First-principles data

At the r2SCAN ΔSCF on r2SCAN+rVV10 geometries level, a Mo atom (bonded to 5 Cl, and to 4 Co of the surface) of intact adsorbed MoCl5 on Co(0001) (clean surface) (adsorption density 1.19 nm⁻²) (remark: its lab check passed, but had no case like this; its calibration, in a metal, may not carry over; at best metastable, as a reacted form is lower; about the mean of a spin-split line; may include a change of magnetic state; less sure for a transition metal in a compound) shows a core-level Mo 3d5/2 binding energy (from the Fermi level, calibrated to one measured line) of 228.23 eV. According to RPBE ΔSCF on r2SCAN+rVV10 geometries, a surface Mo atom (bonded to 2 O and 10 Mo, and to N of the adsorbate; 1.1 Å below the adsorbate-free surface's top heavy atom) beside intact adsorbed Sn(NMe2)4 on Mo(110) with half a monolayer of O adsorbed at three-fold hollows in a (2×1) pattern (adsorption density 0.89 nm⁻²) (remark: its lab check passed, but had no case like this) has a core-level Mo 3d5/2 binding energy (from the Fermi level, calibrated to one measured line) of 228.32 eV and a core-level Mo 3d5/2 binding-energy shift (relative to the substrate's own line) of 0.42 eV. According to r2SCAN ΔSCF on r2SCAN+rVV10 geometries, a Mo atom (bonded to 6 F, and to O of the surface) of intact adsorbed MoF6 on Ru(0001) with a quarter monolayer of atomic oxygen adsorbed at hcp hollows in a (2×2) arrangement (adsorption density 0.99 nm⁻²) (remark: its lab check passed, but had no case like this; partly dissociated, with a bond stretched by over 18%; its calibration, in a metal, may not carry over; less sure for a transition metal in a compound) has a core-level Mo 3d5/2 binding energy (from the Fermi level, calibrated to one measured line) of 230.82 eV. At the PBEsol ΔSCF on r2SCAN+rVV10 geometries level, a Mo atom (bonded to 2 O and 2 Cl, and to O of the surface) of intact adsorbed MoO2Cl2 on Ir(111), with a quarter layer of O in fcc hollows (2×2) (coverage 0.98 per nm²) (remark: its lab check passed, but had no case like this; its calibration, in a metal, may not carry over; a bond of the surface opens; less sure for a transition metal in a compound) shows a core-level Mo 3d5/2 binding energy (from the Fermi level, calibrated to one measured line) of 229.94 eV.